Computed values

Within r2SCAN+rVV10 with HSE06 band edges, single-layer WSi₂N₄/NbSe₂ (remark: this method failed a lab check: a barrier's change between two contacts, against spectra) is found to have an electron barrier of 2.337 eV and a hole barrier of 0.357 eV.